DFT results

Task: estimate the B3LYP-D4/C-PCM with no outer waters result for the [CeF2(OH)(H2O)2] species in an aqueous medium (distorted trigonal bipyramidal, doublet).
Answer: shortest bond length from Ce to F 2.222 Å, longest bond length from Ce to F 2.232 Å, bond length from Ce to hydroxide 2.253 Å, shortest bond length from Ce to water 2.638 Å and longest bond length from Ce to water 2.659 Å